{"compound": "InAlP2", "space_group": "P-4m2", "system": "Ge on P's site, with the pure elements as reservoirs", "method": "HSE06", "remark": "not checked against measurements", "E_form (E_F at midgap) [eV]": 1.71, "favoured charge state with the Fermi energy at the middle of the band gap [e]": -1, "formation energy at the VBM for charge state +1 [eV]": 1.94, "formation energy at the VBM for charge state 0 [eV]": 2.19, "formation energy at the VBM for charge state -1 [eV]": 2.84}
{"compound": "a-In-Ga-O (cation ratio In:Ga = 2:1)", "system": "Ga atom (bonded to 5 O; 3.82 Å from the defect) at an O vacancy (charge 0; the missing O was bonded to 2 In and 1 Ga; nearest metals Ga at 1.6 Å, In at 2.0 Å, In at 2.6 Å, In at 3.1 Å and In at 3.4 Å)", "method": "HSE06 on r2SCAN geometries", "remark": "such values missed their lab check; a learned potential made the glass", "nuclear quadrupole coupling constant C_Q of ⁷¹Ga [MHz]": -10.2}
{"compound": "hydroxylated m-HfO2(-111) with terminal and bridging OH coverages of 2.3 and 2.3 nm⁻²", "system": "intact adsorbed SiH2(NEt2)2, coverage 0.57 per nm²", "method": "r2SCAN on r2SCAN+rVV10 geometries", "ΔVL on adsorption with respect to the adsorbate-free substrate [eV]": -0.34}
{"compound": "aqueous [WF3(OH)3]²⁻", "system": "octahedral, triplet", "method": "ωB97M-V/SMD//B3LYP-D4 with no outer waters", "orbital energy of the HOMO [eV]": -6.475, "E(LUMO) (may correspond to a diffuse state) [eV]": 0.995, "continuum solvation free energy ΔG_solv [kJ mol⁻¹]": -888.5, "dipole moment about the center of mass [D]": 2.86}
{"compound": "rhombohedral LaAlO3", "space_group": "R-3c", "system": "P on La's site", "method": "HSE06", "nearest-neighbour P–O distance, charge state +2 [angstrom]": 1.50, "displacement of P from the lattice site in charge state +2 [angstrom]": 1.04, "nearest-neighbour P–O distance, charge state 0 [angstrom]": 1.67, "displacement of P from the lattice site in charge state 0 [angstrom]": 0.90}
{"compound": "Zr atom inserted into amorphous W2C", "system": "relaxed from the largest voids, mean over sites", "method": "RPBE on r2SCAN geometries", "remark": "the same calculation in r2SCAN missed its lab check; a learned potential made the glass; a lower path may be missing; an estimate, as the glass settled further at some sites; other atoms move most in some hops; single hops understate the barrier to diffusion", "solution energy at the saddle point of the lowest-barrier hop, relative to bulk Zr [eV]": 2.61}
{"compound": "amorphous SiO2 (1.4 free OH nm⁻²)", "system": "one impact of a neutral 5 eV Cl atom, incident along the normal, on a line that passes 0.34 Å from O 0.6 Å below the top and 1.46 Å from Si 1.2 Å below the top, slab at 0 K, at the moment of the greatest force on the projectile", "method": "r2SCAN molecular dynamics", "remark": "the total energy wasn't well conserved; one trajectory, not a mean; a learned potential made the glass", "instantaneous projectile kinetic energy [eV]": 2.28}
{"compound": "SnO2:Se (P42/mnm, 4.17% of the Sn sublattice, [Se] = 1.1×10²¹ cm⁻³)", "system": "periodic array of neutral dopants, at the undoped r2SCAN lattice, no spin-orbit coupling", "method": "TASK on r2SCAN geometries", "remark": "not checked against measurements; the conduction band edge is ill-defined", "shift with doping of the lowest-lying state of the split conduction band minimum (CBM) [eV]": -2.102, "spectral weight of the lowest level of the split conduction band edge [%]": 21, "E(2nd-lowest split CBM level, doped) − E_CBM(undoped) [eV]": 0.411, "fraction of conduction-band-edge spectral weight in the second lowest of the split levels [%]": 76}
{"compound": "Mo at the Σ7 (321) symmetric tilt boundary with a [-111] tilt axis in fcc rhodium", "system": "substituting for Rh, 1.23 solute atoms per nm²", "method": "LAK + Landauer transport", "remark": "the same calculation in r2SCAN missed its lab check on pure metals' clean boundaries; the solute hardly binds there; the solute's site lies off the boundary plane; may not be converged", "RA_doped − RA_clean [fΩ m²]": 0.043, "RA [fΩ m²]": 0.538, "mean electron reflectance [%]": 55.6, "Landauer conductance divided by cross-sectional area [×10¹⁵ S/m²]": 1.034}
{"compound": "alpha-calcium fluoride", "system": "interstitial Mg diffusion, path: the lowest for long-range travel, charge +2", "method": "PBEsol", "remark": "a rival form or path lies close; not checked against measurements", "lowest principal component of the activation elastic dipole tensor, transition state minus the orientation average of the ground state (positive if the crystal expands) [eV]": 2.3, "second-largest eigenvalue of the migration dipole tensor P_sad − ⟨P_gs⟩, ground state averaged over its orientations, positive sign for dilation [eV]": 9.4, "largest eigenvalue of ΔP_ij = P_ij(saddle) − ⟨P_ij(ground state)⟩ averaged over orientations (positive for lattice expansion) [eV]": 10.1}
{"compound": "cubic Al3GaP4", "space_group": "P-43m", "system": "Al-site Si (Si_{Al}), an ordered alloy", "method": "DD-RSH-CAM + a hydrogenic model with r2SCAN's band mass", "remark": "this method missed its lab check", "(+1/0) donor level above the valence band [eV]": 2.31, "(+1/0) donor level below the conduction band [eV]": 0.15}
{"compound": "monoclinic ZrO2", "space_group": "P21/c", "system": "S on O's site, charge -1, spin 1/2, on the O site with 3 Zr at a mean 2.09 Å, about C1 symmetry, nucleus: Zr with 7 O at 2.07 to 2.28 Å, 3.17 Å from the atom with the most spin", "method": "DD-PBE0 on HSE06 geometries", "remark": "hardly checked against measurements for such a metal; the orbital term is left out, and may be large; the isotropic part lacks core polarization", "axial hyperfine parameter b of ⁹¹Zr (defined by A∥ = a + 2b) [MHz]": -6.54}
{"compound": "pristine Cu(100)", "system": "ordered monolayer of the phosphonic acid C11H26NO3P (R-PO(OH)2 → RPO3H* + ½ H2, R = 11-aminoundecyl)", "method": "optB88-vdW on rev-vdW-DF2 geometries", "remark": "not checked against measurements; a small difference, which magnifies errors", "ΔE per added molecule (3.94 → 4.51 molecules/nm², ΔE < 0 favorable) [eV]": -4.2}
{"compound": "bare β-Si3N4 (0001) surface", "system": "C atom (bonded to 2 C and Co) of intact adsorbed dicobalt hexacarbonyl tert-butylacetylene, coverage 0.67 per nm²", "method": "HSE06 ΔSCF on r2SCAN+rVV10 geometries", "remark": "not checked against measurements; the surface is metastable, as it has a lower form; partly dissociated, with a bond stretched by over 18%; at best metastable, as a reacted form is lower; a bond of the surface opens", "core-level C 1s binding-energy shift (relative to C bonded to 2 C and 2 Co in gaseous CCTBA) [eV]": -1.79}
{"compound": "TS1 for Si–Ge cleavage by HF in the SiGe cluster model Si(OH)F2-GeH3 in aqueous solution", "system": "3 further explicit waters, etchant at 1 mol/L, associative path; at this point: Si-F forms and 2 H transfers", "method": "ωB97M-V/SMD//B3LYP-D4", "Wiberg bond index of the Si–Ge bond to the leaving group": 0.92, "charge of the central Si in Knizia's intrinsic atomic orbital scheme [e]": 1.63, "IAO charge on the leaving Ge [e]": 0.19, "Si-F Wiberg bond order (forming bond)": 0.17}
{"compound": "lone HF molecule on free-standing graphene with a one-ring nanopore of six missing atoms", "system": "in its physisorption well", "method": "r2SCAN+rVV10", "remark": "the molecule can also react with the sheet", "COM–sheet midplane separation [angstrom]": 1.72, "in-plane distance from the molecule's centre of mass to the defect centre [angstrom]": 0.36, "angle between the line from the molecule's F to its H and the normal that points away from the sheet [degrees]": 143, "charge carried by the molecule according to Bader partitioning [e]": -0.05, "shortest contact distance d_min from H in the molecule to C in the sheet [angstrom]": 2.26, "fluorine-hydrogen bond length in the molecule [angstrom]": 0.939}
{"compound": "a single Mo adatom on Al(111) under 1.5% of biaxial tension", "method": "RPBE", "remark": "not checked against measurements; functionals disagree on its spin", "hopping diffusion barrier E_hop along the lowest-barrier direction [eV]": 0.429, "adatom–surface atom exchange barrier, E_ex [eV]": 0.106}
{"compound": "the gas-phase insertion SiBr4 + SiF2 → SiBr3SiBrF2", "method": "PW6B95-D3(BJ)//ωB97X-D3(BJ)", "remark": "the same calculation in ωB97M-V missed its lab check on activation energies", "enthalpy of activation at 298 K (singlet pathway, from separated reactants) [kJ mol⁻¹]": 48.2}
{"compound": "the aqueous cleavage of the Si-N bond of Si(NHSiH3)(NH2)2-NH2 (a cluster model of silicon nitride) by water (helped by NH3)", "system": "3 further explicit waters, etchant at 1 mol/L, associative path", "method": "PBE0-D3(BJ)/SMD//B3LYP-D4", "remark": "this method missed its lab check; ωB97M-V's Si-N barriers are far below those from measured etch rates", "effective activation Gibbs energy at 25 °C (maximum rise above the lowest preceding minimum, reactants included) [kJ mol⁻¹]": 57.8, "log10 of the Eyring rate constant per bond (s⁻¹) at 25 °C and 1 M etchant": 2.7}
{"compound": "cubic AlIr", "space_group": "Pm-3m", "system": "Al-site Zn (Zn_{Al})", "method": "optB86b-vdW on r2SCAN geometries", "remark": "not checked against measurements", "Zn impurity formation energy, referenced to bulk Zn and bulk Al [eV]": 0.85}
{"compound": "the reaction CH2C(O)CHC(CH)O* + O* → CHC(O)CHC(CH)O* + OH* on Ir(100)", "method": "rev-vdW-DF2", "remark": "this method missed its lab check", "E_act vs. separately adsorbed reactants [eV]": 1.17}
{"compound": "cubic ruthenium metal", "space_group": "Fm-3m", "system": "in shear on (001) along [100], other stresses relaxed", "method": "r2SCAN", "remark": "past the first instability in r2SCAN", "strain energy at 22.8% shear strain [meV/atom]": 458.7, "strain energy at 23.6% shear strain [meV/atom]": 485.2, "strain energy at 24.5% shear strain [meV/atom]": 510.2}
{"compound": "one Cl atom replacing one O atom in a-InGaZnO4 cooled at a rate of 270 K ps⁻¹", "system": "at an O site originally bonded to Ga at 1.84 Å, Zn at 2.05 Å, In at 2.14 Å, Zn at 2.18 Å, Fermi level at the conduction band minimum, against ½Cl2 and ½O2", "method": "DD-PBE0", "remark": "a learned potential made the glass; not checked against measurements; one site in one model; includes a lasting rearrangement of the glass", "formation energy in charge state +1 [eV]": 2.58}
{"compound": "gaseous HfCl3(NEtMe)", "system": "name: trichloro(ethylmethylamido)hafnium", "method": "binary-encounter-Bethe (BEB) theory on G0W0 levels//ωB97X-D3(BJ)", "remark": "not checked against measurements", "⟨σ_ion v⟩ for Maxwellian electrons at kT_e = 2 eV [m³/s]": 4.9e-16, "⟨σ_ion v⟩ for Maxwellian electrons at kT_e = 3 eV [m³/s]": 4.6e-15, "⟨σ_ion v⟩ for Maxwellian electrons at kT_e = 5 eV [m³/s]": 3.2e-14, "⟨σ_ion v⟩ for Maxwellian electrons at kT_e = 10 eV [m³/s]": 1.7e-13}
{"compound": "amorphous InGaZnO_x (In/Ga/Zn molar ratio 2/1/3)", "system": "O atom (bonded to 1 Ga and 2 Zn; 2.83 Å from the defect) at an O vacancy holding one H (charge -1; as H on metal; the missing O was bonded to 1 Ga and 3 Zn; nearest metals Ga at 1.8 Å, Zn at 1.9 Å, Zn at 2.5 Å, Zn at 2.9 Å and Zn at 3.3 Å)", "method": "r2SCAN", "remark": "such values missed their lab check; a learned potential made the glass; it may ionize in a larger cell; metals trap two of the electrons, and in HSE06 such forms are almost never as stable as charge +1", "¹⁷O quadrupolar coupling constant C_Q [MHz]": 3.84, "asymmetry parameter of the nuclear quadrupole interaction": 0.53}
{"compound": "h-boron nitride", "space_group": "P6_3/mmc", "system": "B-site Si (Si_{B}), at the measured lattice, charge 0, spin 1/2, about C3v symmetry, nucleus: N with 2 B at 1.43 Å and 1 Si at 1.69 Å, 1.69 Å from the atom with the most spin, mean of 3 alike", "method": "r2SCAN on HSE06 geometries", "¹⁴N quadrupole coupling constant e²qQ/h [MHz]": -1.33, "atomic spin population (Voronoi partitioning) [electrons]": 0.065}
{"compound": "gas-phase proton-transfer reaction MoOCl3 + N2H4 → MoO(NH2NH)Cl2 + HCl", "method": "transition-state theory with Eckart tunneling on r2SCAN-D4//ωB97X-D3(BJ)", "remark": "the same calculation in ωB97M-V missed its lab check on rates; overstated, as the saddle lies below the reactants", "log₁₀ of the second-order rate constant (cm³ molecule⁻¹ s⁻¹) in the infinite-pressure limit at 100 °C": -10.7, "log₁₀ of the second-order rate constant (cm³ molecule⁻¹ s⁻¹) in the infinite-pressure limit at 200 °C": -11.7, "log₁₀ of the second-order rate constant (cm³ molecule⁻¹ s⁻¹) in the infinite-pressure limit at 300 °C": -12.3, "log₁₀ of the second-order rate constant (cm³ molecule⁻¹ s⁻¹) in the infinite-pressure limit at 400 °C": -12.7}
{"compound": "gaseous AlBr3", "system": "name: aluminium tribromide", "method": "binary-encounter-Bethe (BEB) theory on G0W0 levels//ωB97X-D3(BJ)", "remark": "not checked against measurements", "total cross section for ionization by electron impact at 100 eV [Å²]": 13.9, "total cross section for ionization by electron impact at 200 eV [Å²]": 10.3, "total cross section for ionization by electron impact at 500 eV [Å²]": 5.68, "total cross section for ionization by electron impact at 1000 eV [Å²]": 3.36}
{"compound": "Si2N2O", "space_group": "Cmc21", "system": "C on N's site, net spin 1 μB at charge 0 and 0 μB at charge -1", "method": "DD-r2SCAN", "remark": "such values missed their lab check", "relaxation energy in charge state 0, from the equilibrium geometry of charge state -1 [eV]": 1.01, "Huang–Rhys factor S for relaxation in charge state 0 from the geometry of charge state -1": 13, "1D effective phonon energy ħΩ, charge 0, 0/-1 CCD [meV]": 68, "relaxation energy in charge state -1, from the equilibrium geometry of charge state 0 [eV]": 1.02, "Huang–Rhys factor S for relaxation in charge state -1 from the geometry of charge state 0": 13, "1D effective phonon energy ħΩ, charge -1, 0/-1 CCD [meV]": 71}
{"compound": "single-layer MoS2 with an amorphous HfO2 overlayer", "system": "S vacancy (charge 0; 1.5 Å into the monolayer MoS2 from the interface; nearest its centre are Mo at 2.3 Å, Mo at 2.4 Å and Mo at 2.5 Å) in a stack", "method": "PBEsol on HSE06+D3(BJ) geometries", "remark": "atoms' shifts narrowly missed their lab check; one small model of the interface", "initial-state shift in the 3d binding energy of one molybdenum atom caused by the defect centered 2.3 Å away [eV]": -0.04, "initial-state shift in the 3d binding energy of one molybdenum atom caused by the defect centered 2.4 Å away [eV]": -0.06, "initial-state shift in the 3d binding energy of one molybdenum atom caused by the defect centered 2.5 Å away [eV]": -0.06, "initial-state contribution to the defect-induced S 2p binding-energy shift ΔE_B, averaged over 2 atoms at a distance of 3.0 Å from the defect center [eV]": 0.01, "initial-state contribution to the defect-induced S 2p binding-energy shift ΔE_B, averaged over 2 atoms at a distance of 3.1 Å from the defect center [eV]": -0.01, "defect-induced S 2p BE shift without final-state effects (one atom 3.2 Å from the defect center, lower signed value of the 2 site types there) [eV]": -0.13}
{"compound": "pristine W(110)", "system": "adsorbed product of the step SiH3(NiPr2) → SiH3* + NiPr2*, coverage 0.88 per nm²", "method": "r2SCAN on r2SCAN+rVV10 geometries", "remark": "the product may have lower forms", "post-adsorption work function φ [eV]": 3.78}
{"compound": "hexagonal lanthana", "space_group": "P-3m1", "system": "La-site Si next to interstitial H (Si_{La}–H_{i}), charge +1, spin 1/2, about C1 symmetry, nucleus: La with 7 O at 2.32 to 2.86 Å, 3.79 Å from the atom with the most spin", "method": "DD-PBE0 on HSE06 geometries", "remark": "hardly checked against measurements for such a metal; this charge is never the stable one; probably depends on the cell's size; the orbital term is left out, and may be large; the isotropic part lacks core polarization", "A_iso(¹³⁹La) [MHz]": 83.9, "axial component T of the ¹³⁹La A-tensor (A∥ = a_iso + 2T) [MHz]": 4.93}